Simulation summary

Crystal & Space group & System & Method & Remark & Result \\
\hline
BaSr7Nb8O24 & Pm-3m & - & r²SCAN & - & states at the Fermi level per eV per atom of its element (Ba 5d) 0.062; states at the Fermi level per eV per atom of its element (Sr 4d) 0.050; states at the Fermi level per eV per atom of its element (Nb 4d) 1.02; states at the Fermi level per eV per atom of its element (O 2p) 0.057 \\
Nb5S2 & C2/c & - & r²SCAN & - & interband ε2 (3 eV) 20; interband ε2 (5 eV) 9.9 \\
Ba4Ga3Si20 clathrate & - & - & r²SCAN & - & bulk modulus 80 GPa \\
RbKPbO3 & C2/c & - & r²SCAN & - & calculated least direct gap 1.85 eV; calculated band gap with spin-orbit coupling 1.87 eV \\
Pd4AgSn & C2/m & - & r²SCAN & - & plasma frequency 5.97 eV; rms Fermi velocity 7.61 ×10⁵ m/s; resistivity times mean free path 10.9 ×10⁻¹⁶ Ω m²; lowest plasma frequency 5.36 eV; highest plasma frequency 6.25 eV; resistivity times mean free path along best axis 10.3 ×10⁻¹⁶ Ω m² \\
CaIrSi2 & Cmcm & 193Ir Mössbauer spectrum & r²SCAN & - & isomer shift against Ir metal (Ir) 0.96 mm/s \\
Rh2ZnSn2 & P4/mbm & - & r²SCAN & - & interband ε2 (3 eV) 11; interband ε2 (5 eV) 17 \\
La2Pd3P4 & P-4m2 & - & r²SCAN & - & electrons per atom (filled shells, La 5d) 2.1; band centre from the Fermi level (filled shells, La 5d) -3.25 eV; electrons per atom (filled shells, La 4f) 0.2; band centre from the Fermi level (filled shells, La 4f) -2.06 eV; electrons per atom (filled shells, Pd 4d) 9.2; band centre from the Fermi level (filled shells, Pd 4d) -3.62 eV \\
Sb3O4F & P2/c & - & r²SCAN & - & electron density of states mass 1.6 m_e; effective density of conduction states at 300 K 5.1e+19 per cm³; distance to the next conduction band 0.24 eV; hole mass 3.0 m_e; hole density of states mass 3.6 m_e; effective density of valence states at 300 K 1.7e+20 per cm³ \\
CuZnPdF6 & P-31c & - & r²SCAN & - & magnetisation 0.11 T \\
CaIrAs & I41md & - & r²SCAN & - & wavelength (dip in reflectance) 620 nm; reflectance (dip in reflectance) 45 % \\
Th2OsPt3Si4 & P-4m2 & - & r²SCAN & - & reflectance (450 nm) 47 %; reflectance (550 nm) 51 %; reflectance (633 nm) 50 %; reflectance (650 nm) 50 % \\
C11H12N4O7S & P1 & - & r2SCAN+rVV10 & - & formation energy -0.21 eV per atom \\
brucite-type Mn(OH)2 & - & - & r2SCAN+U+rVV10 & - & electrons per atom (filled shells, Mn 3d) 5.2; band centre from the valence band top (filled shells, Mn 3d) -2.28 eV; electrons per atom (filled shells, O 2p) 5.2; band centre from the valence band top (filled shells, O 2p) -4.47 eV; electrons per atom (filled shells, H 1s) 0.3; band centre from the valence band top (filled shells, H 1s) -7.22 eV \\
Li3Y3USe8 & R-3m & - & HSE & - & calculated band gap 2.28 eV \\
Mn2Co4GaGe & R-3m & - & r²SCAN & - & states at the Fermi level per eV per atom of its element (Mn 3d) 0.51; states at the Fermi level per eV per atom of its element (Co 3d) 0.50; states at the Fermi level per eV per atom of its element (Ga 4s) 0.017; states at the Fermi level per eV per atom of its element (Ga 4p) 0.14; states at the Fermi level per eV per atom of its element (Ge 4s) 0.017; states at the Fermi level per eV per atom of its element (Ge 4p) 0.14 \\
SrMg3 & Fm-3m & - & r²SCAN & - & states at the Fermi level per eV per atom of its element (Sr 4d) 1.23 \\
ZrSnO4 & I41/a & - & r²SCAN & - & electron mass (in the ab plane) 0.49 m_e; electron mass (along c) 0.66 m_e \\
ScFeGa & Amm2 & - & r²SCAN & - & magnetisation 0.42 T; spin polarisation at Fermi level -23 % \\
SrRhPdGe2 & P4/nmm & - & r²SCAN & - & colour CIELAB (L*) 81; colour CIELAB (a*) -3; colour CIELAB (b*) 12; colour CIELAB (C*) 12 \\
CoSbS & Pbca & - & r2SCAN shifted to the HSE06 gap & - & refractive index at long wavelengths 4.14; electronic permittivity 17.1; refractive index at 589 nm 5.60; birefringence at long wavelengths 0.052; birefringence at 589 nm 0.746; onset of direct absorption at 1 per μm 1.56 eV \\
Ti3Au2Zn4 & C2/m & - & r²SCAN & - & net magnetic moment 0.00 μB per atom \\
YAuS2 & Pnma & - & r²SCAN & - & distance to the next valence band 0.00 eV \\
VP2O7 & C2/c & - & r2SCAN+U & - & bulk over shear modulus 0.85; longitudinal sound speed 5.25 km/s; transverse sound speed 3.55 km/s; mean sound speed 3.88 km/s; Debye temperature 503 K; minimum lattice thermal conductivity 1.3 W/(m K) \\
Rb3SnSb3 & Cm & - & r2SCAN+rVV10 & - & mean Bader charge (Rb) 0.73 e; mean Bader charge (Sn) -0.06 e; mean Bader charge (Sb) -0.71 e \\
C16H12FeN8 & C2/c & - & r2SCAN+rVV10 & - & energy above hull 237 meV/atom; cohesive energy 5.20 eV/atom; density 1.60 g/cm³ \\
CuMnHfSe4 & Imma & - & r²SCAN & - & volume 22.2 Å³ per atom \\
CaNiAuSi2 & I-4m2 & - & r²SCAN & - & reflectance (450 nm) 43 %; reflectance (550 nm) 39 %; reflectance (633 nm) 44 %; reflectance (650 nm) 47 % \\
Ba3Mg7Ge4 & C2/m & - & r²SCAN & - & mean Bader basin volume (Ba) 28.5 Å³; mean Bader basin volume (Mg) 13.2 Å³; mean Bader basin volume (Ge) 46.9 Å³ \\
Pr6Fe13Tl & I4/mcm & - & r²SCAN & 4f levels left out & calculated band gap with spin-orbit coupling 0.00 eV \\
BiClF8 & P-1 & - & r2SCAN+rVV10 & - & mean electron effective mass 2.10 electron masses \\
BaLaPt8B2 & P6/mmm & - & r²SCAN & - & permittivity at 633 nm (ε1) -1.8; permittivity at 633 nm (ε2) 24 \\